formula & symmetry & case & method & remark & magnetization M [Bohr magnetons per atom] & lab value \\
\hline
Co3AgCu2 & P3m1 & (11-20) surface, 7.7 Å film & optPBE-vdW & - & 0.84 & - \\
CsCuF3 & P4/mbm & - & SOGGA & - & 0.04 & - \\
Zr2VTe6 & C2/m & sheet, 2 layers & HSE06+D3(BJ) & - & 0.20 & - \\
CoNi$_2$Zn & R$\bar{3}$m & (10$\bar{1}$0) surface, film thickness 5.8 Å & HSE06 hybrid DFT & - & 0.90 & - \\
WMoVSe$_6$ & Cm & - & r2SCAN+D3(BJ) & - & 0.11 & - \\
FeRh$_4$Si$_2$ & R$\bar{3}$m & - & r2SCAN meta-GGA & - & 0.60 & - \\
Fe$_6$Co$_5$Ni & P$\bar{3}$m1 & - & DFT (PBEsol) & - & 2.14 & - \\
RbCrVCl$_6$ & - & (11$\bar{2}$0)-oriented film, about 9 Å thick, with iodine in place of the outermost chlorine & r2SCAN meta-GGA & - & 0.67 & - \\
Co$_4$Ni & I4/m & (110) surface, film thickness 7.7 Å & DFT (PBEsol) & - & 1.51 & - \\
NiCo & P2/m & - & DFT (PBEsol) & - & 1.15 & Co0.5Ni0.5 (alloy, fcc, Fm-3m): saturation moment per atom = 1.173 μB (298 K) \\
Co$_2$Pt$_7$ & Fmmm & - & r2SCAN meta-GGA & - & 0.70 & - \\
Ta$_3$NbFe$_{12}$ & Im$\bar{3}$m & - & OFR2 & - & 0.75 & - \\
CrFe$_2$Pd$_8$ & C2/m & - & r2SCAN+rVV10 & not the ground state & 1.12 & - \\
MnRu$_3$ & Pmmn & (100) surface, film thickness 8.3 Å & DFT (PBEsol) & - & 0.30 & - \\
La2NiRuO6 & P21/c & (010) surface, 5.6 Å film & r2SCAN+rVV10 & - & 0.40 & - \\
DyTi$_2$Ga$_4$ & I4/mmm & - & EV93 & - & 0.64 & - \\